Crystal & Space group & System & Method & Remark & Result \\
\hline
In$_6$GaP$_6$Sb & #8 & neutral Ga on the In site (Ga$_{\mathrm{In}}$) (site 1 of 6), pure-element reservoirs, 42-atom supercell & GGA-PBEsol & doubtful: it relaxed to a cell whose proportions differ from the given one's by over 8% & E$_f$ -0.2 eV \\
Pd$_6$Ge$_2$Sb & #189 & - & HSE03 & - & DOS within ~0.2 eV of E$_F$ 0.128 states/eV per atom \\
(010) NiV$_2$S$_4$ surface & #12 & thickness t = 7.9 Å & r²SCAN & - & vacuum work function 5.2 eV \\
(110) Y$_2$IrNi surface & #225 & thickness t = 4.8 Å & r²SCAN & - & vacuum work function 3.0 eV \\